formula & case & functional & remark & result \\
\hline
Si0.5Ge0.5(100), with OH on each dimer's Si and H on its Ge, on alternate sides of the row, after replacing 3.3 OH per nm² by Cl & 1.23 nm² cell & r2SCAN+rVV10 & one random arrangement of the alloy; this method missed its lab check on level shifts & valence band maximum of the slab's upper half relative to vacuum -5.68 eV; E$_{CBM}$ − E$_{vac}$ for the slab's top half -4.28 eV \\
amorphous In-Zn oxide (In:Zn = 5:1) & O atom (of a hydroxyl; neighbours In at 2.10 Å (which has 5 O), In at 2.23 Å (5 O), In at 2.30 Å (5 O); H at 0.974 Å; 0.97 Å from the defect) at interstitial H (charge -1; as a hydroxyl; nearest metals In at 2.4 Å, In at 2.7 Å, In at 2.7 Å, In at 2.7 Å and In at 2.8 Å) & HSE06 on r2SCAN geometries & such values missed their lab check; a learned potential made the glass; it may ionize in a larger cell; metals trap two of the electrons, and in HSE06 such forms are almost never as stable as charge +1 & ¹⁷O quadrupolar coupling constant C_Q -6.10 MHz; electric-field-gradient (EFG) asymmetry η 0.62 \\
the reaction HI* + O* → OH* + I* on Mo(110) & - & harmonic transition-state theory on rev-vdW-DF2 & this method missed its lab check on barriers & log10 k$_{fwd}$ (s⁻¹ per site, unit coverages) at 200 °C 11.8; log10 k$_{fwd}$ (s⁻¹ per site, unit coverages) at 300 °C 11.9; log10 k$_{fwd}$ (s⁻¹ per site, unit coverages) at 400 °C 12.1; log10 of the reverse rate constant in s⁻¹ at 300 °C, per site at unit coverages 1.7 \\
Al(N(CH$_{3}$)$_{2}$)Cl$_{2}$ fragment on the aluminum-terminated Al$_{3}$Ta(110) surface & - & optB88-vdW//rev-vdW-DF2 & the same calculation in rev-vdW-DF2 missed its lab check on binding energies & harmonic-oscillator adsorption free energy at 10 Pa, 200 °C -1.31 eV; harmonic-oscillator adsorption free energy at 10 Pa, 300 °C -1.02 eV; harmonic-oscillator adsorption free energy at 10 Pa, 400 °C -0.73 eV \\
RhCl(CO)$_{2}$ + HI → RhHClI(CO)$_{2}$ (gas phase, oxidative addition) & - & PW6B95-D3(BJ)//ωB97X-D3(BJ) & the same calculation in ωB97M-V missed its lab check on activation energies & enthalpy barrier at 298 K with respect to the free reactants on the singlet potential energy surface -53.7 kJ/mol \\
HF adsorbed on bare amorphous Al2O3 & coverage 0.90 per nm², intact & r2SCAN+rVV10 & one small patch, and a learned potential made the glass; at best metastable, as a reacted form is lower in r2SCAN+rVV10 & E$_{def}$(surface) 0.44 eV; adsorbate contribution to the deformation energy 0.20 eV; interaction energy of the strained adsorbate and surface in the distortion/interaction analysis -1.64 eV; nonlocal correlation contribution to the adsorption energy (dispersion) -0.12 eV; ΔZPE of adsorption 0.07 eV; maximum adsorbate vibrational wavenumber (harmonic approximation) 2388 cm-1 \\
OH-terminated amorphous TiO$_{2}$ (4.1 OH nm⁻²) & reaction C4H12NOSi* + H* → C4H13NOSi at a full inhibitor layer of bis(dimethylamino)dimethylsilane (bound by SiMe2(NMe2)2 + H* → SiC4H12N* + C2H7N; 2.0 per nm²), 1.46 nm² cell & transition-state theory on optB88-vdW//r2SCAN+rVV10 & r2SCAN+rVV10 missed its lab check on layers' densities and losses; one patch of a glass that a learned potential made & Arrhenius activation energy for desorption of the gaseous product at 250 °C 1.42 eV; lg(k$_{des}$/s⁻¹) for gaseous product desorption, T = 250 °C 6.5 \\
non-crystalline SiOₓ of composition x = 1.75 (Si$_{40}$O$_{70}$ cell) & reaction Si-Si + H2O → Si-OH + H-Si of one molecule with one Si-Si bond, at one 2.32 Å bond picked for a low transition state and as typical, with the attacked Si bonded to 3 O and 1 Si, and the leaving Si to 3 O and 1 Si at angles of 103°, 111° and 119° to the bond & PBE0-D3(BJ) on r2SCAN+rVV10 geometries & barely checked against measurements; the glass is a bond-switching model; other bonds change too; probably about 0.2 eV too low, to judge by coupled cluster on molecules & transition-state energy relative to the gas-phase molecule and pristine glass 1.74 eV; barrier to reaction from the molecule's energetically most favourable state beside the bond 2.16 eV \\
clean Cu$_{2}$O(111) surface & ordered monolayer of the amine C18H39N (R-NH2 → RNH2*, R = octadecyl), 3.23 molecules per nm², 1 per cell & r2SCAN+rVV10 on rev-vdW-DF2 geometries & this kind of calculation missed its lab check; such changes were mostly too negative; a non-stoichiometric surface may be more stable; includes a rearrangement of the surface & ΔWF upon coating (vacuum-level offset, band bending not included) -2.50 eV \\
gaseous BH3(NHMe2) & - & PBE0-D3(BJ) & - & dipole moment 5.11 D; HOMO energy level -7.70 eV; calculated E$_{gap}$ (HOMO-LUMO) 7.21 eV; zero-point vibrational energy 333.7 kJ/mol; entropy at 298 K and standard pressure 304 J/(mol K); harmonic wavenumber of the strongest infrared band 2480 cm-1 \\
Ru(0001) with a quarter monolayer of atomic oxygen adsorbed at hcp hollows in a (2×2) arrangement & C atom (bonded to 2 O and C) of intact adsorbed tBuCOOH, coverage 0.99 per nm² & r2SCAN on r2SCAN+rVV10 geometries & - & initial-state Bader charge of C (no core hole) 1.56 e; C Bader charge (core-hole state, incl. hole charge) 0.38 e; Bader electron gain ΔN of the adsorbate in response to core ionization (overestimates the transferred charge) 0.85 \\
adsorbed W monomer on Cu(100) stretched biaxially by 1.5% & - & DFT (PBEsol) & not checked against measurements; functionals disagree on its spin & adatom migration barrier for hopping in the most favorable direction 0.879 eV; adatom–surface atom exchange barrier, E$_{ex}$ 0.334 eV \\